Relaxed structures from a DFT study of these cases:
- tricarbonyl(trimethylenemethane)ruthenium adsorbed on a full inhibitor layer of butylphosphonic acid (bound by BuPO3H2 → PC4H10O3* + ½ H2; 4.8 per nm²) on bare Pt(111)
- the reaction [C4H10O3P]* + Ru(tmm)(CO)3 → [C4H10O3P]Ru(tmm)(CO)2* + CO (Ru(tmm)(CO)3 = tricarbonyl(trimethylenemethane)ruthenium) at a full inhibitor layer of butylphosphonic acid (bound by BuPO3H2 → PC4H10O3* + ½ H2; 4.8 per nm²) on bare Pt(111)
- the reaction Ru(tmm)(CO)3 → Ru(tmm)(CO)2* + CO* (Ru(tmm)(CO)3 = tricarbonyl(trimethylenemethane)ruthenium) at a full inhibitor layer of butylphosphonic acid (bound by BuPO3H2 → PC4H10O3* + ½ H2; 4.8 per nm²) on bare Pt(111)
- the reaction Ru(tmm)(CO)3 → C7H5O3Ru* + H* (by C-H scission; Ru(tmm)(CO)3 = tricarbonyl(trimethylenemethane)ruthenium) at a full inhibitor layer of butylphosphonic acid (bound by BuPO3H2 → PC4H10O3* + ½ H2; 4.8 per nm²) on bare Pt(111)
- tricarbonyl(trimethylenemethane)ruthenium adsorbed on a full inhibitor layer of butylphosphonic acid (bound by BuPO3H2 → PC4H10O3* + ½ H2; 4.8 per nm²), less one molecule per cell, on bare Pt(111)
- the reaction Ru(tmm)(CO)3 → C7H5O3Ru* + H* (by C-H scission; Ru(tmm)(CO)3 = tricarbonyl(trimethylenemethane)ruthenium) at a full inhibitor layer of butylphosphonic acid (bound by BuPO3H2 → PC4H10O3* + ½ H2; 4.8 per nm²), less one molecule per cell, on bare Pt(111)
- the reaction Ru(tmm)(CO)3 → Ru(tmm)(CO)2* + CO* (Ru(tmm)(CO)3 = tricarbonyl(trimethylenemethane)ruthenium) at a full inhibitor layer of butylphosphonic acid (bound by BuPO3H2 → PC4H10O3* + ½ H2; 4.8 per nm²), less one molecule per cell, on bare Pt(111)
- the reaction [C4H10O3P]* + Ru(tmm)(CO)3 → [C4H10O3P]Ru(tmm)(CO)2* + CO (Ru(tmm)(CO)3 = tricarbonyl(trimethylenemethane)ruthenium) at a full inhibitor layer of butylphosphonic acid (bound by BuPO3H2 → PC4H10O3* + ½ H2; 4.8 per nm²), less one molecule per cell, on bare Pt(111)

They can include metastable forms and reference structures, such as a clean host or a free molecule. Learned potentials proposed many of the starting structures, and made any amorphous part.

A slab (C28H70O21P7Pt100), relaxed in r2SCAN+rVV10 with the first 50 atoms held:
226
Lattice="13.878 0 0 -6.939 12.0187 0 0 0 27.5" pbc="T T F"
Pt 0 1.602 6
Pt 2.776 1.602 6
Pt 5.551 1.602 6
Pt 8.327 1.602 6
Pt 11.102 1.602 6
Pt -1.388 4.006 6
Pt 1.388 4.006 6
Pt 4.163 4.006 6
Pt 6.939 4.006 6
Pt 9.715 4.006 6
Pt -2.776 6.41 6
Pt 0 6.41 6
Pt 2.776 6.41 6
Pt 5.551 6.41 6
Pt 8.327 6.41 6
Pt -4.163 8.814 6
Pt -1.388 8.814 6
Pt 1.388 8.814 6
Pt 4.163 8.814 6
Pt 6.939 8.814 6
Pt -5.551 11.217 6
Pt -2.776 11.217 6
Pt 0 11.217 6
Pt 2.776 11.217 6
Pt 5.551 11.217 6
Pt 1.388 0.801 8.266
Pt 4.163 0.801 8.266
Pt 6.939 0.801 8.266
Pt 9.715 0.801 8.266
Pt 12.49 0.801 8.266
Pt 0 3.205 8.266
Pt 2.776 3.205 8.266
Pt 5.551 3.205 8.266
Pt 8.327 3.205 8.266
Pt 11.102 3.205 8.266
Pt -1.388 5.609 8.266
Pt 1.388 5.609 8.266
Pt 4.163 5.609 8.266
Pt 6.939 5.609 8.266
Pt 9.715 5.609 8.266
Pt -2.776 8.012 8.266
Pt 0 8.012 8.266
Pt 2.776 8.012 8.266
Pt 5.551 8.012 8.266
Pt 8.327 8.012 8.266
Pt -4.163 10.416 8.266
Pt -1.388 10.416 8.266
Pt 1.388 10.416 8.266
Pt 4.163 10.416 8.266
Pt 6.939 10.416 8.266
Pt 0.013 0.016 10.534
Pt 8.326 0.009 10.518
Pt -1.37 2.396 10.533
Pt 1.375 2.385 10.533
Pt 4.158 2.41 10.514
Pt 6.952 2.399 10.517
Pt 9.709 2.399 10.518
Pt -2.765 4.821 10.524
Pt 0.007 4.808 10.494
Pt 2.784 4.794 10.527
Pt 5.536 4.799 10.521
Pt 8.329 4.818 10.494
Pt -4.132 7.209 10.547
Pt -1.4 7.212 10.535
Pt 1.387 7.221 10.522
Pt 4.168 7.209 10.495
Pt 6.956 7.23 10.529
Pt -2.768 9.635 10.544
Pt 0.018 9.6 10.535
Pt 2.769 9.605 10.518
Pt 5.579 9.609 10.53
Pt 8.328 9.607 10.532
Pt -4.142 12.003 10.536
Pt -1.393 12.003 10.519
Pt 4.17 12.011 10.49
Pt 5.56 1.611 12.74
Pt 2.768 1.606 12.768
Pt 11.108 1.602 12.758
Pt -1.381 3.999 12.775
Pt 1.382 4.01 12.771
Pt 6.942 4.026 12.755
Pt 9.736 4.008 12.764
Pt 0.015 6.398 12.768
Pt 2.786 6.408 12.763
Pt 5.561 6.419 12.766
Pt 8.33 6.409 12.777
Pt -4.147 8.815 12.789
Pt -1.382 8.812 12.788
Pt 4.172 8.809 12.757
Pt -5.545 11.221 12.777
Pt 0.015 11.212 12.764
Pt 2.795 11.211 12.76
Pt 5.551 11.22 12.771
Pt 8.321 1.602 12.918
Pt -0.004 1.605 13.017
Pt 4.163 4.011 12.95
Pt -2.762 6.4 12.996
Pt 1.396 8.809 12.965
Pt 6.944 8.827 12.989
Pt -2.761 11.234 13.004
C 8.339 1.597 14.977
H 9.433 3.468 15.009
C 4.116 3.86 15.003
C 1.577 8.71 15.018
C -2.618 11.508 15.049
C -0.01 1.544 15.089
C -2.589 6.277 15.055
C 6.991 8.837 15.054
H 4.457 0.567 15.186
H 4.468 2.842 15.209
H 2.569 9.117 15.244
H 0.506 0.608 15.323
H 11.842 0.844 15.284
H 9.094 0.854 15.259
H 7.354 1.227 15.276
H 3.06 3.921 15.288
H -2.401 5.224 15.29
H -1.682 6.845 15.291
H 1.578 7.642 15.26
H 7.19 7.796 15.332
H 7.866 9.437 15.316
H 0.625 2.381 15.398
H 5.978 4.884 15.401
H -4.049 7.808 15.433
H 5.483 10.354 15.428
H -1.695 11.009 15.351
H -4.74 11.347 15.411
H 4.899 8.698 15.543
H 0.495 10.505 15.516
H 12.038 2.555 15.64
C 8.653 2.944 15.597
H 7.77 3.595 15.568
H -0.483 9.039 15.568
H 4.547 5.874 15.663
H 9.219 6.179 15.658
C 12.509 1.572 15.767
C 4.948 4.859 15.779
C -3.779 6.817 15.817
C 5.756 9.346 15.77
C 0.512 9.444 15.798
H -3.816 9.902 15.794
C -3.796 10.996 15.849
H 3.424 1.538 16.8
H 10.095 2.183 16.968
C 9.186 2.789 17.016
C 12.61 1.208 17.262
H 5.29 3.41 17.328
C 4.945 4.448 17.253
C -3.468 6.938 17.315
C 0.796 9.313 17.297
C 6.01 9.351 17.283
C -3.716 11.435 17.319
H 13.259 0.331 17.363
H 1.842 1.083 17.419
H 9.489 3.759 17.42
H -2.531 7.491 17.442
C 2.914 0.901 17.53
H 7.709 1.261 17.535
H 1.776 9.749 17.514
H 6.731 10.139 17.534
H 11.628 0.898 17.633
H 3.917 4.455 17.627
H 0.857 8.252 17.562
H 6.488 8.409 17.561
H -4.772 8.639 17.579
H -2.72 11.207 17.707
H 0.208 2.731 17.76
H 6.872 5.27 17.834
H -3.303 5.948 17.754
H 4.029 8.709 17.857
H -1.258 9.604 17.949
H 4.232 10.46 17.929
H -4.419 10.852 17.922
C 8.182 2.146 17.97
H 8.358 7.115 18.02
H -0.285 11.077 17.994
C 5.82 5.329 18.14
H 5.517 6.38 18.069
C 9.299 7.675 18.06
C 4.736 9.506 18.115
C -0.734 2.331 18.151
H 7.385 2.846 18.224
H -1.44 3.168 18.196
C -0.258 9.995 18.164
O 4.958 1.367 19.185
P 3.401 1.478 19.161
O 9.528 0.185 19.268
O 2.912 2.878 19.422
P 8.992 1.639 19.493
H 5.418 2.158 19.594
H 2.084 11.453 19.716
O 0.295 0.445 19.811
P -0.384 1.803 19.848
O 10.09 2.605 19.78
P -4.21 8.026 19.791
P 5.708 4.862 19.878
P 5.049 9.362 19.892
P 0.048 9.714 19.912
H 3.66 4.251 20.049
O -2.821 8.523 19.967
H 1.442 2.95 20.126
O 6.214 3.474 20.111
O 6.143 8.341 20.109
H 1.884 0.33 20.161
O 2.887 0.419 20.185
H -1.14 7.984 20.18
O -0.173 8.182 20.171
H 7.654 8.815 20.243
H 6.163 11.324 20.188
H 11.324 2.154 20.334
O 4.212 5.046 20.286
O 8.624 9.08 20.272
O 1.44 10.125 20.271
O 0.516 2.908 20.489
H 6.247 6.884 20.53
H 2.9 9.364 20.507
O 5.385 10.75 20.48
O 7.905 1.473 20.609
O 9.472 6.673 20.582
O 3.758 8.864 20.589
O 12.219 1.765 20.692
H 7.333 2.268 20.697
O 6.537 5.917 20.68
H 8.562 6.347 20.688
H -1.911 10.111 20.652
O -1.024 10.521 20.72

A slab (C35H76O24P7Pt100Ru), relaxed in r2SCAN+rVV10 with the first 50 atoms held:
243
Lattice="13.878 0 0 -6.939 12.0187 0 0 0 32.5" pbc="T T F"
Pt 0 1.602 6
Pt 2.776 1.602 6
Pt 5.551 1.602 6
Pt 8.327 1.602 6
Pt 11.102 1.602 6
Pt -1.388 4.006 6
Pt 1.388 4.006 6
Pt 4.163 4.006 6
Pt 6.939 4.006 6
Pt 9.715 4.006 6
Pt -2.776 6.41 6
Pt 0 6.41 6
Pt 2.776 6.41 6
Pt 5.551 6.41 6
Pt 8.327 6.41 6
Pt -4.163 8.814 6
Pt -1.388 8.814 6
Pt 1.388 8.814 6
Pt 4.163 8.814 6
Pt 6.939 8.814 6
Pt -5.551 11.217 6
Pt -2.776 11.217 6
Pt 0 11.217 6
Pt 2.776 11.217 6
Pt 5.551 11.217 6
Pt 1.388 0.801 8.266
Pt 4.163 0.801 8.266
Pt 6.939 0.801 8.266
Pt 9.715 0.801 8.266
Pt 12.49 0.801 8.266
Pt 0 3.205 8.266
Pt 2.776 3.205 8.266
Pt 5.551 3.205 8.266
Pt 8.327 3.205 8.266
Pt 11.102 3.205 8.266
Pt -1.388 5.609 8.266
Pt 1.388 5.609 8.266
Pt 4.163 5.609 8.266
Pt 6.939 5.609 8.266
Pt 9.715 5.609 8.266
Pt -2.776 8.012 8.266
Pt 0 8.012 8.266
Pt 2.776 8.012 8.266
Pt 5.551 8.012 8.266
Pt 8.327 8.012 8.266
Pt -4.163 10.416 8.266
Pt -1.388 10.416 8.266
Pt 1.388 10.416 8.266
Pt 4.163 10.416 8.266
Pt 6.939 10.416 8.266
Pt 0.008 0.018 10.525
Pt 8.322 0.021 10.533
Pt -1.377 2.4 10.525
Pt 1.382 2.391 10.522
Pt 4.172 2.412 10.524
Pt 6.958 2.39 10.543
Pt 9.703 2.401 10.526
Pt -2.776 4.823 10.522
Pt 0.008 4.811 10.49
Pt 2.794 4.795 10.528
Pt 5.546 4.793 10.526
Pt 8.323 4.813 10.497
Pt -4.14 7.206 10.543
Pt -1.402 7.211 10.528
Pt 1.388 7.226 10.52
Pt 4.169 7.21 10.494
Pt 6.952 7.227 10.527
Pt -2.769 9.633 10.529
Pt 0.017 9.61 10.536
Pt 2.76 9.614 10.525
Pt 5.571 9.611 10.526
Pt 8.323 9.61 10.521
Pt -4.142 12.009 10.535
Pt -1.398 12.009 10.53
Pt 4.163 12.014 10.492
Pt 2.775 1.613 12.764
Pt 5.554 1.606 12.778
Pt 11.095 1.609 12.759
Pt -1.396 4.018 12.756
Pt 1.38 4.019 12.766
Pt 6.947 4.019 12.774
Pt 9.725 4.009 12.772
Pt 0.012 6.403 12.766
Pt 2.78 6.414 12.762
Pt 5.554 6.412 12.767
Pt 8.322 6.401 12.778
Pt -4.161 8.817 12.771
Pt -1.387 8.812 12.77
Pt 4.157 8.811 12.753
Pt -5.563 11.222 12.765
Pt 0.007 11.224 12.773
Pt 2.784 11.217 12.775
Pt 5.535 11.229 12.765
Pt -0.002 1.613 12.954
Pt 8.324 1.606 13
Pt 4.155 4.006 12.965
Pt -2.77 6.413 12.988
Pt 1.384 8.806 12.978
Pt 6.937 8.819 12.955
Pt -2.785 11.223 12.987
C 0.031 1.677 15.012
C 4.225 3.994 15.023
C -2.619 6.401 15.05
C 1.462 8.732 15.043
C 6.969 8.848 15.015
C -2.71 11.235 15.047
C 8.512 1.645 15.057
H 9.535 1.999 15.231
H -0.056 0.634 15.339
H 1.031 2.038 15.271
H 4.13 2.945 15.326
H 7.4 3.484 15.276
H -0.937 3.582 15.324
H 5.242 4.324 15.257
H -2.612 5.348 15.348
H 3.205 5.877 15.331
H -1.636 6.831 15.276
H 1.349 7.677 15.319
H 7.194 7.82 15.317
H -3.863 8.149 15.284
H 2.477 9.055 15.301
H 7.82 9.481 15.286
H -2.615 10.186 15.348
H 5.417 10.33 15.313
H 0.453 10.612 15.292
H -1.771 11.745 15.29
H 8.456 0.604 15.39
H 2.883 0.876 15.351
H 11.848 2.201 15.4
H 4.866 8.663 15.43
H -0.578 9.217 15.539
H 2.203 4.465 15.65
H 9.201 6.634 15.627
H -4.797 11.326 15.604
C -1.022 2.541 15.672
C 5.7 9.333 15.682
C 0.431 9.602 15.727
H 6.53 2.059 15.825
C 7.524 2.524 15.8
C 3.221 4.862 15.756
C -3.723 7.162 15.751
C -3.871 11.894 15.762
H 8.983 3.35 17.13
C -0.849 2.484 17.187
C 8.034 2.811 17.216
C 3.636 4.936 17.227
C -3.428 7.368 17.239
C 5.877 9.384 17.199
C 0.683 9.721 17.233
H 4.649 5.348 17.27
H -0.036 11.759 17.338
C -3.562 12.016 17.257
H 4.229 0.679 17.377
H -2.492 7.928 17.353
H -4.788 9.056 17.37
H 1.732 9.979 17.404
H 12.943 1.437 17.508
H 0.163 2.805 17.453
H 6.824 4.587 17.539
H 6.272 8.425 17.549
H 6.623 10.145 17.457
H 4.087 10.574 17.546
H 1.67 1.3 17.597
H 11.015 3.205 17.605
H 3.688 3.926 17.645
H -3.238 11.045 17.644
H 8.258 1.873 17.737
H -3.282 6.402 17.734
H 2.629 6.809 17.67
H 0.508 8.757 17.727
H -1.256 10.56 17.749
H 3.867 8.839 17.781
H -1.593 4.407 17.892
H 8.388 7.532 17.889
C -4.571 8.128 17.913
C 4.568 9.667 17.931
C -0.196 10.806 17.855
C -1.842 3.346 17.97
C 2.199 0.486 18.102
C 7.063 3.648 18.051
C 2.728 5.804 18.097
H 6.115 3.122 18.218
H 1.719 5.39 18.182
H -5.47 11.709 18.284
O -0.63 6.48 19.391
O 3.501 2.421 19.487
O 9.015 4.875 19.538
P -4.258 8.592 19.617
P 0.155 11.08 19.594
P 2.74 1.151 19.685
O 11.302 1.496 19.74
P 12.106 2.821 19.687
P 7.747 4.063 19.661
O 4.853 6.411 19.666
P 4.816 9.919 19.698
P 3.397 5.982 19.759
O -3.064 9.485 19.758
H 11.772 0.605 19.896
O 1.61 11.174 19.856
O 6.423 0.454 19.98
H 5.401 7.815 20.027
O 5.434 11.232 19.987
H 3.308 3.757 20.114
H 10.374 4.192 20.111
H 5.975 5.379 20.135
H 9.404 6.415 20.068
O 8.4 9.435 20.12
H 5.449 0.411 20.151
O -0.377 2.788 20.185
O 5.767 8.75 20.184
H 7.495 9.056 20.199
H -1.473 9.697 20.184
H 2.669 10.271 20.224
H -3.37 11.133 20.176
O 3.756 0.084 20.291
H 7.48 1.991 20.364
O 8.127 2.725 20.378
O -4.116 7.271 20.439
O 3.449 9.599 20.401
O -0.534 9.941 20.41
H 0.777 1.82 20.497
O 11.243 3.885 20.518
O 3.173 4.681 20.545
O 6.648 4.738 20.523
C -0.721 6.625 20.508
O 2.526 7.035 20.521
H 2.865 7.96 20.535
O 1.555 1.188 20.67
H 8.981 5.515 22.316
C 10.119 1.813 22.646
O 9.557 0.812 22.674
H -2.6 6.337 22.732
Ru 10.982 3.486 22.764
C -1.188 2.739 23.089
C 9.138 4.762 23.08
O -0.182 2.292 23.413
H 8.264 4.2 23.384
C -2.509 5.601 23.523
C 10.202 4.949 24.006
H -1.636 5.673 24.159
C 10.477 3.793 24.825
H 9.64 3.198 25.172
H 11.329 3.823 25.493

A slab (C34H76O23P7Pt100Ru), relaxed in r2SCAN+rVV10 with the first 50 atoms held:
241
Lattice="13.878 0 0 -6.939 12.0187 0 0 0 32.5" pbc="T T F"
Pt 0 1.602 6
Pt 2.776 1.602 6
Pt 5.551 1.602 6
Pt 8.327 1.602 6
Pt 11.102 1.602 6
Pt -1.388 4.006 6
Pt 1.388 4.006 6
Pt 4.163 4.006 6
Pt 6.939 4.006 6
Pt 9.715 4.006 6
Pt -2.776 6.41 6
Pt 0 6.41 6
Pt 2.776 6.41 6
Pt 5.551 6.41 6
Pt 8.327 6.41 6
Pt -4.163 8.814 6
Pt -1.388 8.814 6
Pt 1.388 8.814 6
Pt 4.163 8.814 6
Pt 6.939 8.814 6
Pt -5.551 11.217 6
Pt -2.776 11.217 6
Pt 0 11.217 6
Pt 2.776 11.217 6
Pt 5.551 11.217 6
Pt 1.388 0.801 8.266
Pt 4.163 0.801 8.266
Pt 6.939 0.801 8.266
Pt 9.715 0.801 8.266
Pt 12.49 0.801 8.266
Pt 0 3.205 8.266
Pt 2.776 3.205 8.266
Pt 5.551 3.205 8.266
Pt 8.327 3.205 8.266
Pt 11.102 3.205 8.266
Pt -1.388 5.609 8.266
Pt 1.388 5.609 8.266
Pt 4.163 5.609 8.266
Pt 6.939 5.609 8.266
Pt 9.715 5.609 8.266
Pt -2.776 8.012 8.266
Pt 0 8.012 8.266
Pt 2.776 8.012 8.266
Pt 5.551 8.012 8.266
Pt 8.327 8.012 8.266
Pt -4.163 10.416 8.266
Pt -1.388 10.416 8.266
Pt 1.388 10.416 8.266
Pt 4.163 10.416 8.266
Pt 6.939 10.416 8.266
Pt 0.008 0.016 10.522
Pt 8.321 0.024 10.534
Pt -1.376 2.401 10.527
Pt 1.378 2.391 10.526
Pt 4.168 2.415 10.526
Pt 6.956 2.393 10.542
Pt 9.704 2.404 10.524
Pt -2.771 4.824 10.526
Pt 0.007 4.81 10.495
Pt 2.789 4.794 10.53
Pt 5.543 4.793 10.525
Pt 8.325 4.813 10.496
Pt -4.136 7.205 10.543
Pt -1.4 7.212 10.528
Pt 1.386 7.227 10.522
Pt 4.167 7.209 10.494
Pt 6.953 7.225 10.525
Pt -2.767 9.635 10.529
Pt 0.018 9.612 10.535
Pt 2.759 9.615 10.525
Pt 5.571 9.608 10.523
Pt 8.327 9.608 10.517
Pt -4.141 12.012 10.533
Pt -1.397 12.013 10.529
Pt 4.161 12.015 10.489
Pt 2.769 1.616 12.768
Pt 5.551 1.613 12.778
Pt 11.091 1.609 12.754
Pt -1.394 4.012 12.77
Pt 1.374 4.015 12.774
Pt 6.945 4.024 12.771
Pt 9.729 4.013 12.772
Pt 0.014 6.401 12.769
Pt 2.778 6.415 12.764
Pt 5.554 6.414 12.765
Pt 8.327 6.402 12.778
Pt -4.155 8.817 12.77
Pt -1.385 8.815 12.77
Pt 4.157 8.811 12.752
Pt -5.56 11.218 12.758
Pt 0.007 11.229 12.772
Pt 2.782 11.219 12.774
Pt 5.534 11.224 12.759
Pt 6.943 8.816 12.942
Pt -0.01 1.6 12.96
Pt 8.32 1.614 12.998
Pt 4.15 4.012 12.969
Pt -2.763 6.413 12.994
Pt 1.384 8.81 12.98
Pt -2.783 11.228 12.982
C 0.002 1.577 15.021
C 4.223 4.03 15.029
C 1.465 8.763 15.047
C 6.99 8.855 14.999
C -2.697 11.28 15.041
C 8.509 1.697 15.054
C -2.589 6.432 15.056
H 9.537 2.035 15.218
H 7.427 3.56 15.231
H -3.835 8.181 15.248
H 0.454 10.649 15.249
H 0.187 0.536 15.305
H 2.873 0.918 15.294
H 0.878 2.172 15.299
H 4.102 2.988 15.346
H 5.249 4.337 15.253
H 3.227 5.935 15.297
H -1.602 6.861 15.263
H 1.342 7.714 15.336
H 7.205 7.827 15.309
H 2.483 9.08 15.297
H 7.848 9.482 15.264
H 5.452 10.354 15.275
H -1.755 11.791 15.267
H 8.432 0.664 15.41
H -1.452 3.134 15.368
H -2.582 5.383 15.368
H 4.886 8.694 15.417
H -2.605 10.237 15.364
H 11.764 1.503 15.454
H -0.568 9.261 15.564
H -4.769 11.369 15.646
C 12.642 2.112 15.71
H 2.222 4.544 15.688
H 9.242 6.677 15.665
C 5.727 9.36 15.659
C 0.444 9.654 15.72
H 6.542 2.166 15.835
C 7.542 2.614 15.782
C 3.245 4.934 15.755
C -3.682 7.213 15.751
C -3.85 11.96 15.751
H 9.039 3.447 17.067
C 3.433 0.144 17.228
C -1.01 2.12 17.222
C 8.077 2.936 17.181
C 3.699 5.055 17.211
H 4.702 5.496 17.216
C -3.367 7.487 17.226
C 5.902 9.437 17.174
C 0.721 9.833 17.216
H 4.289 0.829 17.293
H -2.431 8.053 17.303
H -4.699 9.197 17.288
H -0.033 11.862 17.255
H -0.08 2.655 17.436
H 1.768 10.113 17.356
H 6.651 10.199 17.42
H 6.913 4.748 17.477
H 6.29 8.482 17.544
H 4.106 10.627 17.465
H 13.011 1.094 17.585
H 1.78 1.515 17.565
H 3.791 4.055 17.648
H 8.281 2.006 17.726
H 11.605 3.823 17.652
H 2.66 6.91 17.658
H -1.223 10.659 17.738
H -3.178 11.212 17.658
H -3.22 6.546 17.766
H 8.444 7.7 17.839
H 0.57 8.888 17.751
H 3.894 8.901 17.766
C -0.166 10.928 17.812
H 10.798 2.269 17.899
C -4.506 8.283 17.863
C 4.589 9.739 17.888
C 11.748 2.797 18.009
C 7.138 3.816 18.008
C 2.277 0.682 18.071
C 2.792 5.912 18.093
H 6.182 3.314 18.2
H 1.795 5.473 18.206
H -5.42 11.932 18.257
O 3.648 2.574 19.452
O 9.119 5.057 19.468
P 0.21 11.278 19.533
P 7.849 4.255 19.601
O 4.935 6.583 19.614
P -4.242 8.805 19.56
P 4.832 10.063 19.641
P 2.844 1.33 19.652
P 3.49 6.119 19.74
O -3.027 9.668 19.712
P 12.174 2.862 19.765
O 1.67 11.399 19.769
O 6.476 0.662 19.877
O -0.236 2.994 19.944
O 5.436 11.395 19.864
H 10.52 4.394 20.001
H 5.454 7.98 20.008
O -5.462 9.707 19.966
H 5.507 0.61 20.077
H 3.451 3.897 20.097
H 6.074 5.569 20.082
H 9.415 6.638 20.068
H 7.531 9.31 20.122
H -3.296 11.286 20.129
O 5.791 8.926 20.177
H -1.366 9.867 20.213
H 2.698 10.449 20.155
O 3.825 0.239 20.267
H 11.847 0.752 20.296
H 7.575 2.195 20.319
O 8.23 2.92 20.335
O 11.433 4.152 20.344
H 0.892 2.059 20.398
O 3.463 9.771 20.354
O -0.444 10.169 20.411
O 11.49 1.678 20.498
O 3.32 4.818 20.536
O 6.76 4.94 20.468
O 2.609 7.154 20.514
O -4.228 7.526 20.452
H 2.91 8.09 20.511
O 1.654 1.423 20.629
O -1.396 7.843 21.916
C -1.63 6.723 22.04
H 8.988 4.66 22.397
Ru -2.03 4.928 22.447
C -0.221 4.374 22.588
O 0.862 4.057 22.797
H 10.281 2.604 22.915
C 9.684 5.22 23.012
H 9.417 6.248 23.222
C 10.907 3.199 23.571
C 10.488 4.506 23.945
H 11.6 2.662 24.205
C -2.337 5.298 24.537
H -2.545 6.335 24.777
H -1.625 4.805 25.188
